Simulation summary

Within HSE (32% exact exchange) defect energies with charge neutrality, AlGaN:Si (Al content 81%, Si concentration 10^19.1 cm⁻³, T_growth = 1050 °C, Δμ(N) = −0.1 eV) is found to have a log₁₀(n/cm⁻³) of 15.35 and a donor supersaturation of 0.403 eV.